Simulation summary

With r2SCAN, we obtain for Hg substituting for Zn in Ba3Au2Zn2P4 [P-3m1] (1 in 8) a unit-cell edge length a of 4.336 Å, a lattice parameter c of 16.56 Å, an average nearest-neighbor distance at the 4-coordinate dopant site of 2.678 Å and a volumetric strain based on volume per atom of 0.699 %.
With SCAN+rVV10, we obtain for MgSc3Pd2 [P4/mmm] a density of states N(E) averaged over approximately E_F ± 0.2 eV of 0.665 states/eV per atom.
With PBEsol, we obtain for Ti3Ir2Pt [P4/mmm] a softest optical mode frequency at q = 0 (negative if unstable) of 65.45 cm-1.
With EV93, we obtain for Ni17Si [C2/m] (middle pair) a density of states N(E) averaged over approximately E_F ± 0.4 eV of 1.460 states/eV per atom, a spin polarization near E_F of -62.61 %, a net magnetic moment of the simulation cell (spin only) of 17.29 Bohr magnetons and a maximum local spin moment of 0.648 Bohr magnetons.
Calculations on the (110) surface of Ir3Ni [P4/mmm] (7.6 Å film) with r²SCAN+rVV10 yield a surface energy of 3.56 J/m^2.
Calculations on LaAuAs(11-20) surface [P3m1] (slab thickness = 8.8 Å) with r2SCAN yield a density of states N(E) averaged over approximately E_F ± 0.2 eV of 0.327 states/eV per atom.
Calculations on WCo [P63/mmc] with SOGGA yield a density of states N(E) averaged over approximately E_F ± 0.4 eV of 0.925 states/eV per atom.
With PBEsol, we obtain for a neutral Zr antisite on the Ti site (ZrTi) in ZrTiPt2Si2 [P-4m2] (vs. pure elements, 48 atoms/cell) a ΔE_f of -0.27 eV.
With PBEsol+SOC, we obtain for Ni2Se3 [R-3] a density of states N(E) averaged over approximately E_F ± 0.4 eV of 0.582 states/eV per atom.
With rev-vdW-DF2, we obtain for ordered Hf0.5Zr0.5Cl4 [P2] (remark: doubtful) a conduction-band effective mass of 5.20 m_0.
Calculations on a neutral Hf vacancy defect (VHf) in Hf2ZrTiSi8 [C222] (vs. pure elements, 24 atoms/cell) with PET-OMat-S (machine-learned potential) yield a ΔE_f of 3.75 eV.
Calculations on a neutral Hf vacancy defect (VHf) (15-fold site) in Hf5AlSn2 [C2/c] (32-atom supercell) with PBEsol yield a density of states N(E) averaged over approximately E_F ± 0.4 eV of 0.845 states/eV per atom.